First-principles data

We ran r2SCAN+D3 on Cs2AgF4 (space group Cmce) and found that its spin moment of Ag is 0.56 μB.